First-principles data

We ran HSE on V_Te⁰ in a sheet of WSeTe (cell size N_atoms = 36) (remark: doubtful) and found that its electron affinity is 4.11 eV. When a sheet of 3R-WS2 (R3m) (3 layers) is calculated with r²SCAN+rVV10 (remark: doubtful), the electron affinity is 3.94 eV. When 4H-SiC (101̄0) (5.3 Å thick hydrogen-passivated film) is calculated with LDA, the electron affinity is 2.14 eV. We ran LDA on Rh2O3(II)-type Al₂O₃ (100) (14.2 Å thick film) and found that its electron affinity is 2.36 eV. Experimentally, Al2O3 (phase not stated) has an electron affinity of 1.92 eV. When ordered Ga₀.₅Al₀.₅P (112̄0) (P3m1) (5.7 Å thick film) is calculated with GGA-PBE, the electron affinity is 4.64 eV. When a sheet of MgAl₂H₈ (P3̄m1) (3-layer stack) is calculated with r²SCAN, the electron affinity is 2.91 eV. We ran GGA-PBE on the (11-20) surface of ScAlN2 (P3m1) (8.3 Å film) and found that its electron affinity is 2.16 eV. We ran HSE06@PBE on rock-salt TlBr (110) (4.6 Å thick film) and found that its electron affinity is 2.07 eV. We ran PBE+D3(BJ) on a sheet of ordered W₀.₅Mo₀.₅S₂ (Cm) (2-layer stack) (remark: doubtful) and found that its electron affinity is 4.03 eV. We ran HSE06@PBE on MgBeO₂ (112̄0) (P3m1) (7.5 Å thick film) and found that its electron affinity is 1.64 eV. We ran HSE06@PBE on Sn₂F₃I (110) (Cmcm) (8.1 Å thick film) and found that its electron affinity is 2.47 eV. We ran r²SCAN on PtGeO₃ (010) (Cc) (5.9 Å thick film) and found that its electron affinity is 5.49 eV.